We ran Stillinger-Weber (force field) on Hg₃ZnS₄ [Amm2] and found that its bulk modulus B is 69 GPa.